First-principles data

At the DFT-HSE06 level, a (100) film of CaIrP (about 8 Å thick (on the ordered crystal's own axes), with Ba for the outermost Ca) shows a magnetic moment per atom of 0.1 μB/atom.

According to rMS-RPBEl, AlCoRh2 (Fm-3m, No. 225) has a magnetic moment per atom of 0.6 μB/atom.

At the HISS level, AlCo3 (Fm-3m, No. 225) (remark: doubtful: the cells may be in different spin or electronic states, so their differences needn't come from the stated change) shows a magnetic moment per atom of 1.2 μB/atom.

At the r²SCAN+rVV10 level, a (1 1 0) slab of Co2O7V2 (C2/m, No. 12) (slab thickness = 9.8 Å) shows a magnetic moment per atom of 0.5 μB/atom.